Simulation summary

Q: What does HSE give for C on O's site next to Y on Hf's site in HfO2 (Pca21) (in its lowest form at each charge) (remark: not checked against measurements)?
A: The change in formation energy at a hydrostatic volume change of -1.5% (charge -1, Fermi level at the valence band top) is 225 meV, the change in formation energy at a hydrostatic volume change of +1.5% (charge -1, Fermi level at the valence band top) is -211 meV, the change in formation energy at -2% biaxial strain in the (001) plane (charge -1, Fermi level at the valence band top) is 165 meV, the change in formation energy at +2% biaxial strain in the (001) plane (charge -1, Fermi level at the valence band top) is -150 meV, the change in formation energy at -1% strain under uniaxial stress along [100] (charge -1, Fermi level at the valence band top) is 67 meV and the change in formation energy at +1% strain under uniaxial stress along [100] (charge -1, Fermi level at the valence band top) is -61 meV.

Task: estimate the HSE result for the gallium-carbon pair (Ga_Hf–C_O) in ordered Hf0.5Zr0.5O2 (Pc) (an ordered alloy, in its lowest form at each charge) (remark: not checked against measurements).
Answer: change in formation energy at a hydrostatic volume change of -1.5% (charge +3, Fermi level at the valence band top) 157 meV, change in formation energy at a hydrostatic volume change of +1.5% (charge +3, Fermi level at the valence band top) -173 meV, change in formation energy at -2% biaxial strain in the (001) plane (charge +3, Fermi level at the valence band top) 491 meV, change in formation energy at +2% biaxial strain in the (001) plane (charge +3, Fermi level at the valence band top) -509 meV, change in formation energy at -1% strain under uniaxial stress along [100] (charge +3, Fermi level at the valence band top) 197 meV and change in formation energy at +1% strain under uniaxial stress along [100] (charge +3, Fermi level at the valence band top) -202 meV

Task: estimate the HSE result for the titanium-boron pair (Ti_Hf–B_Si) in hafnon (HfO4Si) (in its lowest form at each charge) (remark: the pair may not be bound; the supercell may bias an open shell's anisotropy; not checked against measurements).
Answer: change in formation energy at a hydrostatic volume change of -1.5% (charge -2, Fermi level at the valence band top) -137 meV, change in formation energy at a hydrostatic volume change of +1.5% (charge -2, Fermi level at the valence band top) 112 meV, change in formation energy at -2% biaxial strain in the (001) plane (charge -2, Fermi level at the valence band top) -232 meV, change in formation energy at +2% biaxial strain in the (001) plane (charge -2, Fermi level at the valence band top) 44 meV, change in formation energy at -1% strain under uniaxial stress along [100] in the most favourable orientation (charge -2, Fermi level at the valence band top) -52 meV and change in formation energy at +1% strain under uniaxial stress along [100] in the most favourable orientation (charge -2, Fermi level at the valence band top) 16 meV

Q: What does HSE give for the vacancy-fluorine pair (V_Cd–F_Te) in cubic CdTe (in its lowest form at each charge) (remark: not checked against measurements)?
A: The change in formation energy at a hydrostatic volume change of -1.5% (charge -1, Fermi level at the valence band top) is -116 meV, the change in formation energy at a hydrostatic volume change of +1.5% (charge -1, Fermi level at the valence band top) is 88 meV, the change in formation energy at -2% biaxial strain in the (001) plane in the most favourable orientation (charge -1, Fermi level at the valence band top) is -237 meV, the change in formation energy at +2% biaxial strain in the (001) plane in the most favourable orientation (charge -1, Fermi level at the valence band top) is -53 meV, the change in formation energy at -1% strain under uniaxial stress along [110] in the most favourable orientation (charge -1, Fermi level at the valence band top) is -103 meV and the change in formation energy at +1% strain under uniaxial stress along [110] in the most favourable orientation (charge -1, Fermi level at the valence band top) is -13 meV.

Task: estimate the HSE result for the fluorine-oxygen pair (F_i–O_F) in alpha-CaF2 (in its lowest form at each charge) (remark: the spin is unsure; not checked against measurements).
Answer: change in formation energy at a hydrostatic volume change of -1.5% (charge 0) 75 meV, change in formation energy at a hydrostatic volume change of +1.5% (charge 0) -73 meV, change in formation energy at -2% biaxial strain in the (001) plane in the most favourable orientation (charge 0) 146 meV, change in formation energy at +2% biaxial strain in the (001) plane in the most favourable orientation (charge 0) -147 meV, change in formation energy at -1% strain under uniaxial stress along [110] in the most favourable orientation (charge 0) 7 meV and change in formation energy at +1% strain under uniaxial stress along [110] in the most favourable orientation (charge 0) -30 meV

Task: estimate the HSE result for the cadmium-cadmium pair (Cd_Ga–Cd_Ga) in wurtzite GaN (P63mc) (in its lowest form at each charge) (remark: the spin is unsure; not checked against measurements).
Answer: change in formation energy at a hydrostatic volume change of -1.5% (charge +1, Fermi level at the valence band top) 326 meV, change in formation energy at a hydrostatic volume change of +1.5% (charge +1, Fermi level at the valence band top) -320 meV, change in formation energy at -2% biaxial strain in the (001) plane (charge +1, Fermi level at the valence band top) 637 meV, change in formation energy at +2% biaxial strain in the (001) plane (charge +1, Fermi level at the valence band top) -610 meV, change in formation energy at -1% strain under uniaxial stress along [100] in the most favourable orientation (charge +1, Fermi level at the valence band top) 92 meV and change in formation energy at +1% strain under uniaxial stress along [100] in the most favourable orientation (charge +1, Fermi level at the valence band top) -129 meV

Q: What does HSE give for Ru on In's site in zinc-blende InP (F-43m) (in its lowest form at each charge)?
A: The change in formation energy at a hydrostatic volume change of -1.5% (charge +1, Fermi level at the valence band top) is -106 meV, the change in formation energy at a hydrostatic volume change of +1.5% (charge +1, Fermi level at the valence band top) is 102 meV, the change in formation energy at -2% biaxial strain in the (001) plane in the most favourable orientation (charge +1, Fermi level at the valence band top) is -60 meV, the change in formation energy at +2% biaxial strain in the (001) plane in the most favourable orientation (charge +1, Fermi level at the valence band top) is 253 meV, the change in formation energy at -1% strain under uniaxial stress along [110] in the most favourable orientation (charge +1, Fermi level at the valence band top) is 19 meV and the change in formation energy at +1% strain under uniaxial stress along [110] in the most favourable orientation (charge +1, Fermi level at the valence band top) is 64 meV.

Task: estimate the HSE result for the vacancy-magnesium pair (V_As–Mg_Ga) in zinc-blende AsGa (F-43m) (in its lowest form at each charge) (remark: the spin is unsure).
Answer: change in formation energy at a hydrostatic volume change of -1.5% (charge -2, Fermi level at the valence band top) -142 meV, change in formation energy at a hydrostatic volume change of +1.5% (charge -2, Fermi level at the valence band top) 120 meV, change in formation energy at -2% biaxial strain in the (001) plane in the most favourable orientation (charge -2, Fermi level at the valence band top) -709 meV, change in formation energy at +2% biaxial strain in the (001) plane in the most favourable orientation (charge -2, Fermi level at the valence band top) -250 meV, change in formation energy at -1% strain under uniaxial stress along [110] in the most favourable orientation (charge -2, Fermi level at the valence band top) -267 meV and change in formation energy at +1% strain under uniaxial stress along [110] in the most favourable orientation (charge -2, Fermi level at the valence band top) -88 meV